Calculated properties

Compound & Symmetry & Case & Functional & Remark & Result \\
\hline
polar Pca2₁ phase of HfO₂ with 6.25 cat.% Lu and compensating vacancies on 1.56% of O sites & - & clamped to the polar phase's (111) plane at +2% biaxial strain, in its own lowest orientation, one quasi-random Hf30Lu2O63 cell & GGA-PBEsol & not checked against measurements & calculated band gap (counting any defect levels) 3.51 eV \\
4H-SiC & - & Ni at an interstitial site (Niᵢ), 4H polytype, charge +1, 1 unpaired electron & r²SCAN & rough, as its electronic state depends on the k-points & smallest eigenvalue of the on-site force-constant matrix of Ni 10.5 eV/Å²; on-site force constant of Ni along the intermediate principal axis 13.0 eV/Å²; on-site force constant of Ni along the stiffest direction 20.7 eV/Å² \\
clean TiN(100) after replacing N with 3 Cl at 1.4 nm⁻² & - & recoil ejection of TiCl from the surface, kick along the outward normal to the group TiCl as a whole with ligands that it shared with its neighbours, which has 4 Ti-N and 3 Cl-Ti bonds to the surface and whose Ti lies 2.53 Å below the highest atom, 0.71 nm² cell at 0 K & r²SCAN & not checked against measurements & neutral TiCl removal energy at frozen geometry 9.30 eV \\
non-polar orthorhombic (Pbcn) HfO2 with Sc on 12.5% of the cation sites and W on 6.25% of the cation sites & - & stress-free, one quasi-random Hf26Sc4W2O64 cell & LDA & not checked against measurements & ΔE relative to the polar Pca2_1 phase 89.8 meV per formula unit \\
α-GaN & - & Al–Al complex (AlGa–AlGa), charge 0 & r²SCAN & such values missed their lab check, which had only other elements & initial-state Ga 2p core-level binding-energy shift relative to the perfect crystal, averaged over 4 atoms 2.7 Å from the defect center 0.03 eV; Ga 2p binding energy shift relative to defect-free bulk in the initial-state approximation (single atom 4.0 Å from the defect centre) 0.01 eV; initial-state Ga 2p core-level binding-energy shift relative to the perfect crystal, averaged over 2 atoms 4.6 Å from the defect center 0.02 eV \\
sinoite (Si₂N₂O) & - & Si-site Sc (ScSi), charge +1, spin 1, about C1 symmetry, nucleus: Si with 1 O at 1.61 Å and 3 N at 1.71 to 1.76 Å, 1.76 Å from the atom with the most spin & r2SCAN on HSE06 geometries & - & local spin population from Voronoi analysis -0.003 electrons \\
AlRh & Pm3̄m & He at an interstitial site (Heᵢ), another low site, He next to 1 Al, 1.05 Å from the nearest ideal Al site & r²SCAN & rough, from a coarse k-mesh & relaxation volume 9.7 Å3 \\
an extra F atom in amorphous Ru70Ta30 & - & mean over cells, most stable site half filled in equilibrium with ideal F2 gas & PBEsol on rescaled r2SCAN geometries & not checked against measurements; the glass itself settled at a site, which makes this unsure; a most stable site has a host atom moved to another place, and a lower one may have been missed; a learned potential made the glass & base-10 logarithm of the gas pressure in bar at 25 °C -47.2; base-10 logarithm of the gas pressure in bar at 100 °C -36.0; base-10 logarithm of the gas pressure in bar at 400 °C -16.3 \\
In atom dissolved interstitially in amorphous La₂Si₂O₇ & - & mean over cells' lowest sites & PBEsol on r2SCAN geometries & not checked against measurements; a learned potential made the glass & trap level Et − Ev (+3/+1) 1.77 eV; trap level Et − Ev (+1/0) 3.59 eV \\
AlTi₂N & P6₃/mmc & one Cl atom captured by the Ti monovacancy, Cl next to 3 Ti, one Al atom moved from its own site to a site of Ti & r²SCAN & - & shortest Cl-Ti interatomic distance 2.38 Å; distance from Cl to the nearest ideal Al lattice site (vacant) 0.59 Å \\
O vacancy near the interface of Al-doped HfO₂/SiO₂ on Si(001) & - & 0.8 Å into the amorphous SiO2 from interface 2, the first interface of SiO2 with HfO2, total charge 0, reaction: Si-Si + a free H atom → Si• + H-Si, or a bridge of H & r2SCAN+rVV10 + transition-state theory with a kT/h prefactor & one path at one site in one model; may include a change elsewhere in the stack; not checked against measurements & base-10 logarithm of the reverse rate constant (s⁻¹) including zero-point energy at 125 °C 3.8; base-10 logarithm of the reverse rate constant (s⁻¹) including zero-point energy at 400 °C 7.7 \\
wurtzite ZnO & P63mc & Li on Zn's site next to interstitial Li, charge 0 & r²SCAN & - & average Bader charge of 2 O atoms 1.7 Å from the defect center -1.34 e; average Bader charge of 2 O atoms 2.3 Å from the defect center -1.31 e; q_Bader(O) for one atom 3.0 Å from the defect center -1.31 e; average Bader charge of 4 Zn atoms 3.1 Å from the defect center 1.25 e; average Bader charge of 5 Zn atoms 3.4 Å from the defect center 1.26 e; q_Bader(O) for one atom 3.6 Å from the defect center -1.29 e \\
gaseous Hf(NMe2)(OMe) & - & name: (dimethylamido)(methoxo)hafnium & binary-encounter-Bethe (BEB) theory on G0W0 levels//ωB97X-D3(BJ) & not checked against measurements & maximum total electron-impact ionization cross section 19.7 Å²; electron ionization (EI) cross-section peak energy 68 eV \\
MoC & P6̄m2 & vacancy-mediated Mg diffusion, on Mo's site, paired with a vacancy of Mo & RPBE on r2SCAN geometries & not checked against measurements & vacancy–solute binding energy, positive for attraction 0.57 eV \\
V_N defect in the interface region of Si₃N₄ on GaN(11̄00) & - & 0.5 Å into the GaN from interface 2, at a site bonded to 3 Ga + 1 Si & HISS & one site in one model; the same calculation in HSE06 missed its lab check & U_eff = E(q+1) + E(q−1) − 2E(q) at q = 0 -0.03 eV; U_eff = E(q+1) + E(q−1) − 2E(q) at q = -1 1.87 eV; U_eff = E(q+1) + E(q−1) − 2E(q) at q = -2 -0.23 eV \\
α-quartz SiO2 & P3221 & Mg on Si's site next to Mg on Si's site, charge -1, spin 1/2, about C1 symmetry, nucleus: O with 1 O at 1.32 Å and 1 Mg at 2.25 Å, part of the defect and with the most spin & DD-PBE0 on HSE06 geometries & - & ¹⁷O isotropic hyperfine coupling constant -71.0 MHz; anisotropic ¹⁷O hyperfine coupling constant b (A∥ = a + 2b) -126 MHz; oxygen-17 quadrupole coupling constant (QCC) 19.6 MHz; local spin population from Voronoi analysis 0.730 electrons \\
InAs & F4̄3m & in biaxial tension in (110), equal strains in the plane, free along its normal & r²SCAN & - & energy relative to the unstrained crystal at 12% in-plane biaxial strain 238.6 meV/atom; energy relative to the unstrained crystal at 14% in-plane biaxial strain 309.9 meV/atom; energy relative to the unstrained crystal at 16% in-plane biaxial strain 385.0 meV/atom; energy relative to the unstrained crystal at 18% in-plane biaxial strain 462.3 meV/atom; energy relative to the unstrained crystal at 20% in-plane biaxial strain 540.3 meV/atom; energy relative to the unstrained crystal at 22% in-plane biaxial strain 617.7 meV/atom \\
Zn diffusion along the coincident-site Rh(111)/SiO₂(0001) heterointerface (O-terminated α-quartz SiO₂) & - & matched at 13:4 surface cells, rotated by 13.9°, SiO2 strained by -1.5% and -1.5% & RPBE & the same calculation in r2SCAN missed its lab check; an idealized interface & ΔE_seg (reference: most stable solute site in bulk Rh, negative = segregation favored) -0.94 eV \\
MgAl2O4 spinel & Fd-3m & Gd on Mg's site & r2SCAN with HSE06 band edges + a polaron self-interaction correction & such peaks were too low in GaN; this method missed its lab check on levels & PL band maximum ħω_max for radiative capture of a VBM hole in charge state 0 5.60 eV \\
inward diffusion of O at the stepped Rh(211) surface & - & the most weakly bound atom of an adsorbed layer of 5.6 O atoms/nm² (4 per cell), with the others left on the surface, from its most stable site up to 2.15 Å deep to that 2.15 to 4.3 Å deep & rev-vdW-DF2 + harmonic transition-state theory & not checked against measurements & decadic logarithm of the 200 °C rate coefficient in s⁻¹ -7.7; decadic logarithm of the 300 °C rate coefficient in s⁻¹ -4.1; decadic logarithm of the 400 °C rate coefficient in s⁻¹ -1.5 \\
non-crystalline Ga-Zn oxide of metal composition Ga:Zn = 2:1 & - & O atom (bonded to 3 Ga; 3.26 Å from the defect) at interstitial H (charge -1; as a hydroxyl; nearest metals Ga at 2.4 Å, Ga at 2.6 Å, Ga at 2.8 Å, Ga at 2.9 Å and Ga at 3.1 Å) & r²SCAN & such values missed their lab check; a learned potential made the glass; metals trap two of the electrons & NQCC C_Q for ¹⁷O 5.03 MHz; EFG tensor asymmetry 0.69 \\
ceria (CeO₂) & - & Ce-site Be (BeCe) & DD-RSH-CAM & r2SCAN misplaces the host's 4f levels & trap level Et − Ev (+2/-2) 2.17 eV; trap depth Ec − Et (+2/-2) 2.96 eV \\
α-Al₂O₃ & R3̄c & Fe at an interstitial site (Feᵢ), charge +1, 3 unpaired electrons & HSE06 & - & smallest eigenvalue of the on-site force-constant matrix of Fe 16.1 eV/Å²; on-site force constant of Fe along the intermediate principal axis 16.5 eV/Å²; on-site force constant of Fe along the stiffest direction 25.7 eV/Å² \\
m-ZrO₂ & - & Ca–Cl complex (CaZr–ClO), charge -1, on the O site with 3 Zr at 2.05 to 2.16 Å, atom: Zr with 6 O at 2.07 to 2.21 Å and 1 Cl at 2.46 Å, 2.5 Å from the defect & r2SCAN ΔSCF & such values missed their lab check, which had only other elements & Zr 3d core-level binding energy shift from the defect-free crystal -0.22 eV; initial-state contribution to the Zr 3d core-level shift relative to the perfect crystal -0.17 eV; final-state term of the Zr 3d CLS (referenced to the defect-free bulk) -0.05 eV \\
bare β-Si3N4(0001) & - & intact adsorbed AsH3, coverage 0.67 per nm² & r2SCAN on r2SCAN+rVV10 geometries & the surface is metastable, as it has a lower form; at best metastable, as a reacted form is lower & adsorbate-induced VL shift vs. the surface before adsorption -0.66 eV \\
thermal ALD of Ni on Ni(111) with an Ni(iPr-dad)2 half-cycle followed by a (CH₃)₂NNH₂ half-cycle & - & doses: 10 Pa for 2 s then 100 Pa for 10 s, with 5 s purges, iPr-dad: 1,4-diisopropyl-1,4-diazabutadiene & a mean-field microkinetic model on RPBE//rev-vdW-DF2 (worse than guessing on published processes) & this model missed its lab check; the model has no sink for the precursor's carbon, so any that stays limits growth; saturation is unsure, as dense layers rebuild the surface; no growth of Ni; that may be false, as this functional puts deposition too far uphill & net Ni GPC at 100 °C 0.00 atoms/nm²; net Ni GPC at 200 °C 0.00 atoms/nm²; net Ni GPC at 300 °C 0.00 atoms/nm²; net Ni GPC at 400 °C 0.00 atoms/nm² \\
gas-phase ligand exchange Cu(dmap)2 + SiH(CH3)3 → CuH(dmap) + Si(CH3)3(OCH(CH2N(CH3)2)(CH3)) & - & dmap: 1-dimethylamino-2-propoxide & PW6B95-D3(BJ)//ωB97X-D3(BJ) & not checked against measurements & molar reaction enthalpy ΔrH at T = 298 K 39.4 kJ mol⁻¹ \\
c-BN & - & B-site Mg (MgB), charge 0, spin 1/2, about C3v symmetry, nucleus: N with 3 B at 1.50 to 1.51 Å and 1 Mg at 1.82 Å, 3.02 Å from the atom with the most spin, mean of 3 alike & PBEsol on HSE06 geometries & - & isotropic hyperfine parameter A_iso of ¹⁴N 0.42 MHz; ¹⁴N anisotropic hyperfine constant b (A∥ = a + 2b) 1.87 MHz; ¹⁴N nuclear quadrupole coupling constant -3.08 MHz; local spin population from Voronoi analysis 0.031 electrons \\
non-crystalline In-Zn oxide of metal composition In:Zn = 1:2 & - & In atom (bonded to 4 O and 1 H; to 4 O without the defect; 1.87 Å from the defect) at an O vacancy holding one H (charge +1; as H on metal; the missing O was bonded to 1 In and 3 Zn; nearest metals Zn at 1.7 Å, In at 1.9 Å, Zn at 2.2 Å, Zn at 2.7 Å and In at 3.3 Å) & r²SCAN & not checked against measurements; a learned potential made the glass; without the cell's charged background, about 0.2 eV higher per unit of positive charge; with the core hole its sign may differ & initial-state ΔBE(In 1s) vs. the In mean in the defect-free film 0.65 eV; In 1s binding energy shift without final-state effects, relative to the same atom in the absence of the defect 0.27 eV \\
gaseous Sb(NEtMe)2 & - & name: bis(ethylmethylamido)antimony & ωB97M-V//ωB97X-D3(BJ) & not checked against measurements & adiabatic ionization energy (AIE) 5.95 eV \\
amorphous Ta2O5 & - & reaction Ta-O + HBr → Ta-Br + H-O of one molecule with one Ta-O bond, at one 1.81 Å bond picked as typical, with the attacked Ta bonded to 5 O, and the leaving O to 2 Ta at an angle of 141° to the bond, before the molecule comes & r2SCAN+rVV10 & a learned potential made the glass & partial charge of the attacked tantalum from Bader analysis 2.90 e; Bader charge on the leaving O atom -1.14 e \\
the reaction SiH3N(CH3)2* → SiH2N(CH3)2* + H* on Co/Si-terminated CoSi(100) precovered with 0.6 iPr-dad per nm² & - & 1.56 nm² cell, iPr-dad: 1,4-diisopropyl-1,4-diazabutadiene & rev-vdW-DF2 & this method missed its lab check on clean surfaces' barriers; it may split as it lands & activation energy (Ea) relative to the adsorbed reactant state 0.08 eV \\